Formula & Space group & Theory & Result \\
\hline
AlZnTiZr & P4mm, tetragonal & r2SCAN & average Bader volume per Zr atom 16.7 Å³; average Bader volume per Ti atom 13.0 Å³; average Bader volume per Zn atom 19.3 Å³; average Bader volume per Al atom 20.2 Å³ \\
PaNa$_3$Ge$_2$Te$_6$ & C2/m, monoclinic & r²SCAN+rVV10 & average Bader volume per Na atom 10.2 Å³; average Bader volume per Pa atom 22.3 Å³; average Bader volume per Ge atom 20.1 Å³; average Bader volume per Te atom 44.4 Å³ \\
Co$_2$La$_3$B$_2$N$_3$ & I4/mmm, tetragonal & r2SCAN & average Bader volume per La atom 19.0 Å³; average Bader volume per Co atom 11.9 Å³; average Bader volume per B atom 6.6 Å³; average Bader volume per N atom 15.1 Å³ \\
thortveitite-type Mn$_2$As$_2$O$_7$ & - & r²SCAN+U & average Bader volume per Mn atom 10.7 Å³; average Bader volume per As atom 7.3 Å³; average Bader volume per O atom 14.8 Å³ \\
Sr2ZnGeN & P21/m & r2SCAN & average Bader volume per Sr atom 19.9 Å³; average Bader volume per Zn atom 19.6 Å³; average Bader volume per Ge atom 38.2 Å³; average Bader volume per N atom 18.8 Å³ \\
Al$_2$Ga$_2$Mg & C2/c, monoclinic & r2SCAN & average Bader volume per Mg atom 6.6 Å³; average Bader volume per Ga atom 23.6 Å³; average Bader volume per Al atom 17.5 Å³ \\
Ga$_7$Pt$_3$ & Im$\bar{3}$m, cubic & r2SCAN & average Bader volume per Pt atom 22.0 Å³; average Bader volume per Ga atom 14.9 Å³ \\
C$_{22}$H$_{22}$Cl$_2$CuN$_2$O$_8$S$_2$ & P$\bar{1}$, triclinic & r²SCAN+rVV10 & average Bader volume per Cl atom 5.5 Å³ \\
CrV$_2$Ti & P4/mmm, tetragonal & r2SCAN & average Bader volume per Ti atom 12.8 Å³; average Bader volume per V atom 14.6 Å³; average Bader volume per Cr atom 15.0 Å³ \\
CmSI & R$\bar{3}$m, rhombohedral & r²SCAN+rVV10 & average Bader volume of Cm 20.4 Å³; average Bader volume per S atom 27.5 Å³; average Bader volume per I atom 49.1 Å³ \\
Cu$_2$CaSi & Cmcm, orthorhombic & r2SCAN & average Bader volume per Ca atom 14.6 Å³; average Bader volume per Cu atom 18.7 Å³; average Bader volume per Si atom 18.2 Å³ \\
Ga$_2$S$_3$ & Cmc2$_1$, orthorhombic & r²SCAN+rVV10 & average Bader volume per Ga atom 11.4 Å³; average Bader volume per S atom 25.7 Å³ \\